Computed values

1. MgSe₂ (space group C2/m): HSE03 calculated minimum direct energy gap 0.298 eV
2. Ac₄N₂Se₂O (space group Cm): PBEsol (remark: doubtful: the cell and its end members may not have kept one structure) ΔE_mix vs. C2/m Ac₄N₂O₃ and C2/m Ac₄N₂Se₃ 9.604 meV per atom